compound; case; functional; remark; result
Q³ α-cristobalite SiO2(101) surface (4.9 SiOH nm⁻²); "band of the rock of NH2 bonded to Hf and N (mixed with the twist of NH2 bonded to Hf and N; one mode per cell) at the reacting site after the step O-HfCl3* + N2H4 → O-HfCl2(NHNH2)* + HCl (earlier: HfCl4 binds at O-H and loses Cl as HCl), cell area 1.6 nm²"; PBEsol; "not checked against measurements; another conformer than in r2SCAN+rVV10; the product may have lower forms"; infrared intensity (per cell, field normal to the surface) 0.6 km/mol
Si(100)-(2×1) with coadsorbed OH and H (one pair per dimer, all OH along one edge of the dimer row); "band of the antisymmetric C-H stretch of CH2 bonded to C and N (mixed with the antisymmetric C-H stretch of CH3 bonded to N; the higher in wavenumber of 2 such; one mode per cell) at the reacting site after the step O-H* + Hf(NEtMe)4 → O-Hf(NEtMe)3* + HNEtMe, cell area 1.2 nm²"; r2SCAN+rVV10; "not checked against measurements; the product may have lower forms"; infrared intensity (per cell, field normal to the surface) 0.2 km/mol
amorphous Si3N4 with 4.3 NH2 and 4.3 NH per nm²; "band of the antisymmetric N-C stretch of CH3 bonded to N (mixed with the rock of CH3 bonded to N; the higher in wavenumber of 2 such; 3 modes per cell) at the reacting site after the step N-H* + Hf(NMe2)4 → N-Hf(NMe2)3* + HNMe2, 1.2 nm² cell"; PBEsol; "not checked against measurements; one small patch, and a learned potential made the glass; the product may have lower forms; rough, from few k-points"; infrared intensity (per cell, summed over both in-plane directions) 160 km/mol